DFT results

PBE+D3(BJ) run on HfPtS4 (P2/m) finished: atomic volume = 20 Å³ per atom